cubic ZnTe by HSE06 hybrid DFT -> heat of formation -0.62 eV/atom; vs lab value: formation enthalpy = -119.3 kJ/mol (298 K)
C15 NbCr2 (Fd-3m) by DFT (PBEsol) -> heat of formation -0.04 eV/atom; vs lab value: formation enthalpy = -20.9 kJ/mol (cubic, 298 K)
magnesite (MgCO3) (R-3c) by PET-OMATPES (a learned potential that was trained on r²SCAN), at its own relaxed structure and not DFT's -> heat of formation -2.17 eV/atom; vs lab value: formation enthalpy = -2.272 eV/atom (trigonal)
Na2Ti2As2O (I4/mmm) by rev-vdW-DF2 -> heat of formation -1.31 eV/atom